Calculated properties

r²SCAN+rVV10 gives C3H7N11O2 in Cc a first-neighbor distance r(H–N) of 1.02 Å, a first-neighbor distance r(O–N) of 1.24 Å, a first-neighbor distance r(N–N) of 1.28 Å and a first-neighbor distance r(C–N) of 1.32 Å.
r²SCAN gives Ba2Pd5Ga4 in Fmmm a first-neighbor distance r(Pd–Ga) of 2.53 Å and a first-neighbor distance r(Ba–Ga) of 3.38 Å.
r²SCAN+rVV10 gives Ba3Au3P2 in Cmcm a first-neighbor distance r(Au–P) of 2.43 Å, a first-neighbor distance r(Ba–Au) of 3.31 Å and a first-neighbor distance r(Ba–P) of 3.35 Å.
r²SCAN predicts that RaNiH6 in R-3m has a first-neighbor distance r(Ni–H) of 1.49 Å and a first-neighbor distance r(Ra–H) of 2.86 Å.
r²SCAN gives CrFe2Ni6 in Fmmm a first-neighbor distance r(Ni–Ni) of 2.45 Å, a first-neighbor distance r(Fe–Ni) of 2.49 Å and a first-neighbor distance r(Cr–Fe) of 2.50 Å.
r²SCAN+rVV10 gives Zr2BCl2 in R-3m a first-neighbor distance r(Zr–B) of 2.40 Å and a first-neighbor distance r(Zr–Cl) of 2.66 Å.
r²SCAN predicts that Ni9S10 in P-1 has a first-neighbor distance r(Ni–S) of 2.31 Å.
r²SCAN predicts that Li2CeUS4 in P2/m has a first-neighbor distance r(Li–S) of 2.77 Å, a first-neighbor distance r(U–S) of 2.80 Å and a first-neighbor distance r(Ce–S) of 2.85 Å.